Simulation summary

We ran HSE06 on AuCuY₂ (space group Fm-3m) and found that its enthalpy of formation is -0.59 eV per atom.
We ran PBEsol on ZrGe₂ (space group Fddd) and found that its enthalpy of formation is -0.65 eV per atom.
We ran PET-MAD-S 1.6 (machine-learned potential) on Ca₃SiF₂ (space group Cmcm) and found that its enthalpy of formation is -2.32 eV per atom.
We ran PBEsol on ZrW3O8 (space group P1) and found that its enthalpy of formation is -2.11 eV per atom.
We ran RPA@r2SCAN on VLiF₆ (space group C2/m) and found that its enthalpy of formation is -2.77 eV per atom.
When Cu₂SnAl₃ (space group Fmm2) is calculated with r2SCAN, the enthalpy of formation is -0.03 eV per atom.
We ran r2SCAN+rVV10 on In₄ZnSb₄S (space group R3m) and found that its enthalpy of formation is -0.25 eV per atom.
We ran BEEF-vdW on GaInPSb (space group Cc) and found that its enthalpy of formation is -0.19 eV per atom.
We ran AM05 on La₄Sr₃O₉ (space group R3) (remark: doubtful: it includes the strain energy of another functional's geometry) and found that its enthalpy of formation is -3.03 eV per atom.
When PbBaTe₂ (space group R3m) is calculated with PBEsol, the enthalpy of formation is -1.00 eV per atom.
We ran optB88-vdW on ZnCuAgSr (space group R3m) and found that its enthalpy of formation is -0.23 eV per atom.
When ZnRh₂Ru (space group P4/mmm) is calculated with MACE-MPA-0 (machine-learned potential), the enthalpy of formation is -0.14 eV per atom.
We ran rVV10 on Bi4Se2S (space group R-3m) and found that its enthalpy of formation is -0.30 eV per atom.
We ran AM05 on Al₂HfSi (space group Cmcm) and found that its enthalpy of formation is -0.38 eV per atom.
When GaAl₂As₃ (space group R3) is calculated with TPSS, the enthalpy of formation is -0.43 eV per atom.
We ran AM05 on Ag₃CdAu₂Pd₆ (space group I4mm) (remark: doubtful: it includes the strain energy of another functional's geometry) and found that its enthalpy of formation is -0.10 eV per atom.
We ran HSE06 on Ti₆O (space group Cmmm) and found that its enthalpy of formation is -0.84 eV per atom.
We ran rVV10 on HfTeSe (space group C2/m) and found that its enthalpy of formation is -1.01 eV per atom.
When AlIn₃Sb₂As₂ (space group C2) is calculated with LDA, the enthalpy of formation is -0.19 eV per atom.
When SnHfSi₂CGe₃ (space group Cm) is calculated with LDA (remark: doubtful: it includes the strain energy of another functional's geometry), the enthalpy of formation is 0.23 eV per atom.
We ran HSE06+D3(BJ) on Mo₃WS₈ (space group P-6m2) and found that its enthalpy of formation is -1.06 eV per atom.
When Sn2PtTe6 (space group P-3m1) is calculated with LDA, the enthalpy of formation is -0.23 eV per atom.
We ran r2SCAN on PdZr₂H₂ (space group I4/mmm) and found that its enthalpy of formation is -0.60 eV per atom.
We ran optB88-vdW on Pt₄S₇Te (space group R3m) (remark: doubtful: it includes the strain energy of another functional's geometry) and found that its enthalpy of formation is -0.44 eV per atom.
When Zn₄Mg₂Se₅Te (space group P3m1) is calculated with HSE06, the enthalpy of formation is -0.99 eV per atom.
When Sc₂SrBaS₆ (space group Cm) is calculated with MACE-MPA-0+D3(BJ) (machine-learned potential), the enthalpy of formation is -1.88 eV per atom.
We ran rSCAN on SnZr₂GeO₈ (space group Cmmm) and found that its enthalpy of formation is -2.79 eV per atom.
We ran HSE06 on AlAgSc₂ (space group Cmcm) and found that its enthalpy of formation is -0.41 eV per atom.
We ran r2SCAN on Al₂ZnPtCa (space group I4mm) and found that its enthalpy of formation is -0.71 eV per atom.
When AuBaGe₃ (space group I4mm) is calculated with r2SCAN, the enthalpy of formation is -0.48 eV per atom.
When BaNaBO₃ (space group C2/m) is calculated with RPA@r2SCAN, the enthalpy of formation is -2.79 eV per atom.
When VNb₃C₂N₂ (space group R-3m) is calculated with MS-B86bl (remark: doubtful: it includes the strain energy of another functional's geometry), the enthalpy of formation is -0.70 eV per atom.